[transition-state theory on r²SCAN+rVV10] a-Si3N4 with an areal density of 4.3 per nm² for NH2 and 4.3 per nm² for NH, tricarbonyl(trimethylenemethane)ruthenium adsorbed on a full inhibitor layer of benzotriazole (bound by benzotriazole + NH2* → C6H4N3* + NH3; 3.4 per nm²), less one molecule per cell,, cell footprint 1.16 nm² (remark: not checked against measurements; one patch of a glass that a learned potential made; the slab has a lower form; with estimated vibrations): Arrhenius activation energy for molecular desorption (250 °C) = 0.63 eV, log10 of the frequency factor for molecular desorption in s⁻¹ at 250 °C = 17.6, log10 of the molecular desorption rate constant in s⁻¹ at 150 °C = 10.1, log10 of the molecular desorption rate constant in s⁻¹ at 250 °C = 11.5, log10 of the molecular desorption rate constant in s⁻¹ at 350 °C = 12.5
[transition-state theory on optB88-vdW//r²SCAN+rVV10] bare W(110) slab, Mo(CO)6 adsorbed on a full inhibitor layer of butanal (bound by butanal → C4H7O* + ½ H2; 4.0 per nm²), less one molecule per cell,, cell footprint 1.48 nm² (remark: not checked against measurements; with estimated vibrations): Arrhenius activation energy for molecular desorption (250 °C) = 0.84 eV, log10 of the molecular desorption rate constant in s⁻¹ at 150 °C = 9.5, log10 of the molecular desorption rate constant in s⁻¹ at 250 °C = 11.4, log10 of the molecular desorption rate constant in s⁻¹ at 350 °C = 12.7
[transition-state theory on rev-vdW-DF2//r²SCAN+rVV10] amorphous TiO2 with 4.1 OH per nm², HfCl4 adsorbed on a full inhibitor layer of bis(dimethylamino)dimethylsilane (bound by SiMe2(NMe2)2 + H* → SiC4H12N* + C2H7N; 2.0 per nm²), 1.46 nm² cell (remark: not checked against measurements; one patch of a glass that a learned potential made; with estimated vibrations): Arrhenius activation energy for molecular desorption (250 °C) = 0.91 eV, log10 of the molecular desorption rate constant in s⁻¹ at 150 °C = 7.0, log10 of the molecular desorption rate constant in s⁻¹ at 250 °C = 9.1, log10 of the molecular desorption rate constant in s⁻¹ at 350 °C = 10.5
[transition-state theory on HSE06-D3(BJ)//r²SCAN+rVV10] amorphous SiO2 with 4.1 OH per nm², 3-hexyne adsorbed, 1.45 nm² cell (remark: not checked against measurements; one patch of a glass that a learned potential made; the slab has a lower form): Arrhenius activation energy for molecular desorption (250 °C) = 0.81 eV, log10 of the molecular desorption rate constant in s⁻¹ at 150 °C = 6.7, log10 of the molecular desorption rate constant in s⁻¹ at 250 °C = 8.6, log10 of the molecular desorption rate constant in s⁻¹ at 350 °C = 9.8, log10 of the molecular desorption rate constant in s⁻¹ at 450 °C = 10.7
[transition-state theory on r²SCAN+rVV10] bare Ru(0001) slab, (1-ethyl-1,4-cyclohexadiene)(ethylbenzene)ruthenium adsorbed on a full inhibitor layer of trimethoxy(propyl)silane (bound by Si(nPr)(OMe)3 → SiC6H15O3* + ½ H2; 1.9 per nm²), cell footprint 1.57 nm² (remark: not checked against measurements; with estimated vibrations): Arrhenius activation energy for molecular desorption (250 °C) = 0.74 eV, log10 of the frequency factor for molecular desorption in s⁻¹ at 250 °C = 19.1, log10 of the molecular desorption rate constant in s⁻¹ at 150 °C = 10.2, log10 of the molecular desorption rate constant in s⁻¹ at 250 °C = 11.9, log10 of the molecular desorption rate constant in s⁻¹ at 350 °C = 13.1
[transition-state theory on HSE06-D3(BJ)//r²SCAN+rVV10] bare noncrystalline Al2O3, HfCl4 adsorbed, cell footprint 1.11 nm² (remark: not checked against measurements; one patch of a glass that a learned potential made): Arrhenius activation energy for molecular desorption (250 °C) = 3.14 eV, log10 of the molecular desorption rate constant in s⁻¹ at 150 °C = -19.7, log10 of the molecular desorption rate constant in s⁻¹ at 250 °C = -12.5, log10 of the molecular desorption rate constant in s⁻¹ at 350 °C = -7.7, log10 of the molecular desorption rate constant in s⁻¹ at 450 °C = -4.2
[transition-state theory on optB88-vdW//r²SCAN+rVV10] bare Mo(110), MoO2Cl2 adsorbed on a full inhibitor layer of (dimethylamino)trimethylsilane (bound by SiMe3(NMe2) → SiC5H14N* + ½ H2; 2.0 per nm²), less one molecule per cell,, 1.54 nm² cell (remark: not checked against measurements; with estimated vibrations): Arrhenius activation energy for molecular desorption (400 °C) = 4.95 eV, log10 of the molecular desorption rate constant in s⁻¹ at 250 °C = -29.6, log10 of the molecular desorption rate constant in s⁻¹ at 400 °C = -18.9, log10 of the molecular desorption rate constant in s⁻¹ at 550 °C = -12.2
[transition-state theory on rev-vdW-DF2//r²SCAN+rVV10] bare Cu(111) slab, tetrakis(dimethylamido)hafnium adsorbed on a full inhibitor layer of (dimethylamino)dimethyl(octyl)silane (bound by SiMe2(nOct)(NMe2) → SiC12H28N* + ½ H2; 1.3 per nm²), less one molecule per cell,, cell footprint 1.48 nm² (remark: not checked against measurements; with estimated vibrations): Arrhenius activation energy for molecular desorption (250 °C) = 1.09 eV, log10 of the molecular desorption rate constant in s⁻¹ at 150 °C = 9.3, log10 of the molecular desorption rate constant in s⁻¹ at 250 °C = 11.8